Calculated properties

With r2SCAN+rVV10 shifted to the HSE06 gap, we obtain for LiScIn2Cl6 (Fm-3m) a static refractive index n(0) of 2.02, an optical dielectric constant of 4.07, a RI at 589 nm of 2.09, a V_d of 21, a direct-transition absorption onset at α = 1 × 10⁴ cm⁻¹ of 4.51 eV and a calculated absorption threshold measured from the band-gap energy of 0.32 eV.
Calculations on BiGeTe3 (P2_1/m) with r2SCAN+rVV10 yield an absorptive part of the interband relative permittivity at 3 eV of 27 and an absorptive part of the interband relative permittivity at 5 eV of 3.8.
Calculations on CaLaH5 (I4_1md) with r2SCAN yield a magnitude of C_Q(La) of 26.2 MHz and a highest La NQR frequency of 5.50 MHz.
With r2SCAN, we obtain for TiNb5Ir2 (P-4m2) an elastic tensor component C11 of 432 GPa, an elastic tensor component C12 of 131 GPa, an elastic tensor component C13 of 124 GPa, an elastic tensor component C33 of 422 GPa, an elastic tensor component C44 of 82.6 GPa and an elastic tensor component C66 of 86.0 GPa.
Calculations on SrZnIn (P6_3/mmc) with r2SCAN yield a principal component of the electric field gradient at the strontium site of 0.47 ×10²¹ V/m², a Sr quadrupolar asymmetry parameter η_Q of 0.00, a magnitude of C_Q(Sr) of 3.46 MHz, a highest Sr NQR frequency of 0.576 MHz, a principal component of the electric field gradient at the zinc site of 7.86 ×10²¹ V/m² and a Zn quadrupolar asymmetry parameter η_Q of 0.00.
With r2SCAN, we obtain for BaPdF4 (Fddd) an average electron effective mass of 7.20 m₀.
With r2SCAN, we obtain for TiNiPdCu (I-4m2) a magnitude of C_Q(Ni) of 5.56 MHz, a highest Ni NQR frequency of 2.78 MHz, a principal component of the electric field gradient at the palladium site of 2.24 ×10²¹ V/m², a Pd quadrupolar asymmetry parameter η_Q of 0.00, a magnitude of C_Q(Pd) of 35.7 MHz and a highest Pd NQR frequency of 10.7 MHz.
With HSE06, we obtain for Ca5PbSe6 (C2/m) a calculated band gap of 3.10 eV.
With r2SCAN, we obtain for Fe3NiIr4 (I4/mmm) a DOS at E_F with SOC of 0.54 per eV per atom and an E_coh with spin-orbit coupling of 5.62 eV per atom.
Calculations on Ti2MnCoPt2Al2 (P-4m2) with r2SCAN yield an elastic tensor component C11 of 343 GPa, an elastic tensor component C12 of 91.0 GPa, an elastic tensor component C13 of 147 GPa, an elastic tensor component C33 of 295 GPa, an elastic tensor component C44 of 127 GPa and an elastic tensor component C66 of 76.6 GPa.
With r2SCAN, we obtain for Hf2PdZn16 (R3m) a N_5d(E_F) of Hf in states/(eV·Hf atom) of 1.03, a N_4d(E_F) of Pd in states/(eV·Pd atom) of 0.16 and a N_3d(E_F) of Zn in states/(eV·Zn atom) of 0.008.
Calculations on Sc3NiC4 (Immm) with r2SCAN yield an elastic shear modulus of 132 GPa, a Young's modulus of elasticity of 320 GPa, a Poisson coefficient of 0.21, a density of 4.52 g/cc, a bulk modulus (K) of 185 GPa and an elastic anisotropy (universal index) of 0.05.